Simulation summary

α-cristobalite SiO$_2$(101) surface with 4.9 single silanol groups/nm², reaction O-SiMe(NMe2)2* + NH3 → O-SiMe(NH2)(NMe2)* + HNMe2 (co-reactant's ligand exchange; following O-H* + SiMe(NMe2)3 → O-SiMe(NMe2)2* + HNMe2; the grafted Si is bonded to one O of the surface), slab area 1.63 nm² per cell by HSE06-D3(BJ)//r2SCAN+rVV10 (remark: not checked against measurements) → E(pre-reaction complex) − E(surface) − E(gas-phase reactant) -0.67 eV, reaction energy with reactants and products at infinite separation 0.00 eV, reaction energy from separated reactants to separated products at the most favorable site found -0.09 eV, relative energy of the adsorbed product state before desorption (separated reactants = 0) -0.40 eV, energy of desorption of the volatile reaction product 0.39 eV
Ge(110) surface with each topmost Ge atom bonded to one H atom, etch step H(g) → H (on the site's own Ge), with the surface's Ge-Ge parted (the first reaction of H• near the Ge-Ge chain bond of (*Ge)(*GeH)2GeH), supercell cross-section 1.36 nm² by r2SCAN+rVV10 → change Δp in the outward component of the cell's electric dipole moment from the starting surface to the final state with products adsorbed -0.05 e Å
Al(CH$_3$)$_2$(ads) → Al(CH$_3$)(ads) + CH$_3$(ads) on RhAl(110) (Al/Rh termination, Al precoverage 9.9 nm⁻²), cell cross-section 1.01 nm^2 by rev-vdW-DF2 (remark: this method puts whole depositions too far uphill) → reaction energy E$_{rxn}$, non-interacting separate adsorbates -1.00 eV
2H-MoSe$_2$ (space group P63/mmc) with V replacing 4.17% of the Mo atoms (6.7×10²⁰ cm⁻³), bulk layered compound, periodic impurities in the neutral charge state, lattice vectors from r2SCAN+rVV10 before doping, SOC off by TASK on r2SCAN+rVV10 geometries (remark: not checked against measurements) → Fermi level penetration into the valence band (rigid bands of the pure host, same hole density) 0.305 eV, DOS at the Fermi level in the rigid-band approximation (undoped host, same hole density) 3.7e+21 per eV per cm³
Ir-on-Ir(211) thermal ALD with a CpIr(CH2=CHCH=CH2) half-cycle followed by the O$_3$ half-cycle, doses: 10 Pa for 2 s then 100 Pa for 10 s, with 5 s purges by a mean-field microkinetic model on rev-vdW-DF2 (worse than guessing on published processes) (remark: this model missed its lab check; every site acts as a step edge in the model; the precursor already loosens a ligand as it lands; the model has no sink for the precursor's carbon, so any that stays limits growth; crowding rests on a rough rule; saturation is unsure, as dense layers rebuild the surface; etching; that may be false, as this functional puts deposition too far uphill; the outcome rests on a by-product's vapour pressure, which is very unsure; etching may be this functional's error) → net growth per cycle (GPC) of Ir at 400 °C -1.7 atoms/nm²
the reaction SiClI3* → SiClI2* + I* on Mo/Si-terminated tetragonal MoSi2(110) by optB88-vdW//rev-vdW-DF2 (remark: the same calculation in rev-vdW-DF2 missed its lab check; the barrier may be too low, as DFT didn't follow the whole path) → transition-state energy relative to the adsorbed reactant 0.30 eV, apparent activation energy relative to the gas-phase reactant -2.85 eV
CH$_3$C(CH$_2$)CH$_3$ on Al-terminated ZrAl$_3$(110) with the ZrAl₃-type (D0₂₃) structure by r2SCAN+rVV10//rev-vdW-DF2 (remark: the same calculation in rev-vdW-DF2 missed its lab check) → E$_{ads}$ (negative if bound) -0.87 eV, E$_{form}$ using CH$_4$ gas and H$_2$ gas as references 2.83 eV
prereaction complex for gas-phase formation of NiBrCl and HCl from NiCl$_2$ and HBr by protonolysis, triplet multiplicity by r2SCAN-D4//ωB97X-D3(BJ) (remark: not checked against measurements) → ΔH_298 with respect to the isolated reactants -38.6 kJ mol⁻¹
SiO2 on the polar faces of 4H-SiC, C atom (bonded to 4 Si at 1.75 to 1.88 Å; 2.5 Å from the defect's centre; 1.6 Å into the 4H-SiC from the interface at the Si face (0001) of 4H-SiC) at a C dangling bond (backed by three Si, a C adatom over a second-layer C) with N in place of the C (charge 0; 0.3 Å into the amorphous SiO2 from the interface at the Si face (0001) of 4H-SiC) in a stack by PBEsol ΔSCF on HSE06 geometries (remark: atoms' shifts narrowly missed their lab check; one small model of the interface; atoms move off their sites) → C 1s binding energy shift with respect to the average in the interior of defect-free 4H-SiC -0.23 eV, initial-state contribution to the C 1s core-level shift relative to the mean line position inside defect-free 4H-SiC -0.29 eV, total minus initial-state C 1s core-level shift, both referenced to the mean line inside defect-free 4H-SiC 0.06 eV
gaseous SnH(SiH3), name: hydrido(silyl)tin by binary-encounter-Bethe (BEB) theory on G0W0 levels//ωB97X-D3(BJ) (remark: not checked against measurements) → ionization rate constant K$_{iz}$ for Maxwellian electrons at T$_e$ = 2 eV 7.9e-16 m³/s, ionization rate constant K$_{iz}$ for Maxwellian electrons at T$_e$ = 3 eV 4.9e-15 m³/s, ionization rate constant K$_{iz}$ for Maxwellian electrons at T$_e$ = 5 eV 2.5e-14 m³/s, ionization rate constant K$_{iz}$ for Maxwellian electrons at T$_e$ = 10 eV 1e-13 m³/s
RuCl4* + Al* → RuCl3* + AlCl* on the Al/Ru-terminated RuAl(110) surface by RPBE//rev-vdW-DF2 (remark: this method puts whole depositions too far uphill) → reaction energy E$_{rxn}$, non-interacting separate adsorbates -0.30 eV
interstitial O in non-crystalline In-Zn oxide of metal ratio In:Zn = 5:1, relative to (1/2)O$_2$ with E$_F$ at the CB minimum, site whose relaxed q = 0 state is a peroxy group, bonds in Å: first O to Zn 1.95 and In 2.36, second O to Zn 2.12 and In 2.15 by DD-PBE0 (remark: a learned potential made the glass; not checked against measurements, and a related check on crystals missed; one site in one model; includes a lasting rearrangement of the glass) → formation energy in charge state -2 -0.98 eV
gas-phase ion-pair formation e⁻ + ZnEt(iPr) → ZnEt⁻ + iPr⁺ + e⁻ by CCSD(T)//ωB97X-D3(BJ) (remark: not checked against measurements) → thermochemical threshold E$_{th}$(0 K) 9.35 eV
HF$_2$⁻ attack on a Sn(OH)$_3$-OSn(OH)$_3$ cluster representing SnO$_2$ with Sn–O bond rupture in aqueous medium, 1 M etchant, 2 more waters treated explicitly, bond from the metal to the incoming group forms first by LC-ωPBE-D3(BJ)/SMD//B3LYP-D4 (remark: this method missed its lab check; includes the metal's uptake of water; the metal may hold too few waters; forms with a further bridge, which can be much lower, were left out) → Gibbs free energy of the product complex relative to the separated reactants at 25 °C -98.5 kJ mol⁻¹
IrSi (Pnma), substitutional Na on the Ir site (Na$_\text{Ir}$), chemical potentials bounded by the elemental phases or spontaneous vacancy formation, competing compounds not considered by r²SCAN (remark: not checked against measurements) → solution energy of Na under Ir-rich conditions, relative to bulk Na 2.32 eV, solution energy of Na under Si-rich conditions, relative to bulk Na 0.85 eV
Ru diffusion along the coincidence interface of Rh(111) with Al-terminated α-Al2O3(0001), matched at 3:1 surface cells, rotated by 30°, Al2O3 strained by -2.2% and -2.2% by r²SCAN (remark: this method missed its lab check; an idealized interface; the cell's two interfaces act on each other across the thin layer) → energy difference between substitutional Ru and the most stable state of Ru there 0.00 eV